First-principles data

We ran SOGGA on Pb on the Ge site (PbGe) in Zn₂Rh₄TiGe (P4/mmm, #123) (substituted fraction x = 1/4) and found that its density of states within about 0.4 eV of the Fermi level is 0.369 states/eV per atom.

We ran mBEEF on the (001) surface of rock-salt YS (Fm-3m) (8.2 Å film) (remark: doubtful: it includes the strain energy of another functional's geometry) and found that its surface energy is 0.49 J/m².

We ran WC on a (101̄0)-oriented film of AlTaTi (around 8 Å in thickness) and found that its density of states within about 0.2 eV of the Fermi level is 0.941 states/eV per atom.

We ran r2SCAN meta-GGA on GaTaO₄ (gallium tantalate) (C2/m, #12) and found that its volume is 12.6 Å³ per atom.

We ran HSE06 hybrid DFT on a (100)-oriented film of Au₆Pd₂Hf (~12 Å thick, indexed on the ordered crystal's axes) and found that its work function is 4.55 eV.

We ran DFT (PBEsol) on Co2Pd2Ni (R3m) and found that its formation energy is 0.08 eV per atom.

We ran r2SCAN meta-GGA on a neutral vacancy on the Rh sublattice (VRh) in Rh₂SrSiGe (I4mm, #107) (25-atom cell, μi = μi(pure element)) and found that its formation energy is 2.44 eV.

We ran MACE-MPA-0 (machine-learned potential) on Ga₃TiO₆ (R3, #146) and found that its shear modulus (Hill average) is 69.85 GPa, its Young's modulus (Hill average) is 184.6 GPa, its highest zone-centre vibration of the computed cell is 563.0 cm⁻¹, its energy of mixing from Ga2O3 and Ti2O3 in the R-3c structure is 25.24 meV/atom, its Poisson's ratio (Hill average) is 0.322 and its longitudinal speed of sound in a polycrystal is 6.823 km/s.

We ran r2SCAN meta-GGA on a (010)-oriented surface of MnLiF₄ (P2₁/c, #14) (4.6 Å thick) and found that its ionization energy is 7.86 eV.

We ran r2SCAN meta-GGA on a (001)-oriented surface of orthorhombic antiperovskite Ba₃GeO (11.2 Å thick) and found that its surface energy is 0.47 J/m².

We ran r2SCAN+D3(BJ) on a sheet of VPdTe4 (Cm) (1 layer) and found that its cleavage energy is 0.47 J/m².

We ran DFT (PBEsol) on Mg₃HgCdSe₅ (Cm, #8) and found that its lattice constant a is 7.371 Å, its lattice constant b is 4.262 Å, its lattice constant c is 17.45 Å, its density is 4.776 g/cm³, its mean distance to the nearest neighbour is 2.592 Å and its mean distance from Mg to its 4 nearest neighbours is 2.582 Å.